Computed values

At the DFT-PBEsol level, a (11-20) film of SrGeF (about 8 Å thick (on the ordered crystal's own axes)) shows an ionization energy of 3.3 eV. According to optB86b-vdW, a 2D sheet of Cu2MoSe4 (I-42m, #121) (1-layer-thick film) has an ionization energy of 5.3 eV.